Formula	Symmetry	System	Functional	Remark	Result	measured
Al₅GaN₆	P3m1, trigonal	-	DFT (r2SCAN)	-	lattice constant a 3.105 Å; lattice constant c 15.21 Å; density 3.773 g/cm³; mean distance to the nearest neighbour 1.894 Å	-
HfPtS₆Zr	P3m1, trigonal	-	GW (G0W0 from PBEsol)	-	calculated smallest direct gap 2.066 eV	-
Ti4RhAu3	I4/mmm	-	SevenNet-0 (machine-learned potential)	-	volume 16.7 Å³/atom	-
MoSe₂TaTe₂	P3m1, trigonal	(0001) biaxial strain, ε = +1.6%	hybrid DFT (HSE06)	-	calculated band gap 0.00 eV	-
half-Heusler BiPtSc	-	-	hybrid DFT (HSE06)	doubtful: it includes the strain energy of another functional's geometry	formation energy -1.16 eV/atom	-
HfPt2Ni	P4/mmm	-	hybrid DFT (HSE06)	-	volume 15.0 Å³/atom	-
GeInS₃	C2/m, monoclinic	(001) biaxial strain, ε = -2%	DFT (LDA)	-	energy relative to the unstrained cell 3.820 meV/atom; mean in-plane stress, positive in tension -1.463 GPa	-
AlBGa₂P₄	P3m1, trigonal	-	r²SCAN+SOC	-	volume 18.2 Å³/atom	-
AgLuZn₂	Fm3̄m, cubic	-	HISS+SOC	-	calculated band gap 0.00 eV	-
As₃Ga₄Sb	R3m, rhombohedral	-	DFT (r2SCAN)	-	formation energy -0.37 eV/atom	-
S₂Se₄Zr₃	R3, rhombohedral	[0001] axis strained uniaxially by -1%	HSE06+D3	-	calculated smallest direct gap 1.890 eV; energy relative to the unstrained cell 0.246 meV/atom; uniaxial stress, positive in tension -0.248 GPa	-
CaCo2SiSb	I4mm	-1.2% biaxial strain in the (001) plane	MACE-MPA-0 (machine-learned potential)	-	volume 16.8 Å³/atom	-
hexagonal GaInO₃	-	-	r²SCAN+D4	-	calculated band gap 2.28 eV	GaInO3 (β-Ga2O3 type, C2/m): band gap = 3.3 eV (approximate)
LaPd₂Sb₂Sr	P3̄m1, trigonal	-	vdW-DF3-opt1	-	density of states within about 0.2 eV of the Fermi level 0.422 states/eV per atom	-
MgTe (magnesium telluride)	R3̄m, rhombohedral	biaxially strained by +1% in the (0001) plane, cell otherwise fixed	r²SCAN+D3(BJ)	-	energy relative to the unstrained cell 1.741 meV/atom; mean in-plane stress, positive in tension 0.842 GPa	-
AgAuIn2S4	I-4	-	DFT-PBEsol	without LO-TO splitting	highest zone-center phonon 308 cm-1	-
BaSrIr2Ge6	Amm2	-	DFT (r2SCAN)	-	volume 20.8 Å³/atom	-
CdCuZn₂	P4/mmm, tetragonal	-	AM05	-	calculated band gap 0.00 eV	-
TiPtGe	P-6m2	-	DFT (r2SCAN)	doubtful	mean Fermi velocity 2.725 10⁵ m/s	-
Ga₅In₃Sb₈	R3m, rhombohedral	-	rev-vdW-DF2	doubtful: it includes the strain energy of another functional's geometry	formation energy -0.08 eV/atom	-
AgBaLaS₃	Cmcm, orthorhombic	-	DFT (r2SCAN)	-	formation energy -1.96 eV/atom	-
RuO₂ (ruthenium dioxide)	P4₂/mnm, tetragonal	[110]–[001] shear strain: +3.6%	DFT (r2SCAN)	-	mean distance to the nearest neighbour 1.935 Å; shortest distance from O to its first shell of neighbours 1.934 Å; longest distance from O to its first shell of neighbours 1.998 Å	-
Al₂HgSeTe₃	P1, triclinic	-	hybrid DFT (HSE06)	-	volume 31.2 Å³/atom	-
BaAu2SnS2Se2	C2	on the lattice of BaAg2SnS2Se2	DFT-PBEsol	doubtful: the gap is so narrow that the bands may be crossed or inverted	calculated smallest direct gap 0.199 eV	-